Computed values

wurtzite GaAs (space group P63mc), Ta substituting for Ga, 1 in 24 by DFT (PBEsol) (remark: doubtful: the moment doesn't fit the electron count, so bands are partly filled on this k-mesh) → total spin magnetic moment of the cell 1.75 μB, maximum local spin moment 0.790 μB
NbWTe4 (space group Cm), two-dimensional structure, thickness of 2 layers by vdW-DF2 → average DOS within approximately ±0.2 eV of the Fermi level 0.580 states/eV per atom
K3Cl2I(11-20) (space group P-3m1), 11.4 Å slab by MACE-MPA-0+D3(BJ) (machine-learned potential) → E_surf 0.37 J/m^2
Rb2CuAuCl6 (space group I4/mmm), neutral Au vacancy, 40 atoms per supercell by DFT (r2SCAN) (remark: doubtful: the moment doesn't fit the electron count, so bands are partly filled on this k-mesh) → theoretical largest eigenvalue gap in the neighborhood of the Fermi level 0.323 eV
Fe2Pd9Bi (space group P4/mmm), Pt substituting for Pd (site 2 of 4), 1 in 18 by SevenNet-l3i5 (machine-learned potential) → substitution energy -0.27 eV
SrZn, thin (001)-oriented layer, with a thickness of about 12 Å by hybrid DFT (HSE06) → theoretical band gap 0.00 eV
Mg2SbAs3 (space group Cmc2_1) by hybrid DFT (HSE06) → optical absorption threshold at 10 per micron 1.740 eV, reflectivity R(λ = 589 nm) 34.18 %, 589 nm refractive index 3.403, extinction coefficient k at 589 nm 1.138, 193 nm refractive index 1.675, extinction coefficient k at 193 nm 2.349
Ba4Sr2Ca3 (space group C2/m) by DFT (PBEsol) → bulk modulus 12 GPa